1. CdZrCSe in P3m1, -2% uniaxial strain along [0001]: SevenNet-l3i5 (machine-learned potential) lowest optical phonon at the zone centre (negative if imaginary) 69.07 cm⁻¹
2. HfSSe, sheet, +1% biaxial strain in its plane: DFT (PBEsol) lowest optical phonon at the zone centre (negative if imaginary) 107.3 cm⁻¹
3. W2MoSi6 in C222, #21, +1.2% biaxial strain parallel to (100): PET-OMAD-S (machine-learned potential) lowest optical phonon at the zone centre (negative if imaginary) 138.7 cm⁻¹
4. CoAgCu2 in P2, #3: EAM (force field) lowest optical phonon at the zone centre (negative if imaginary) 52.53 cm⁻¹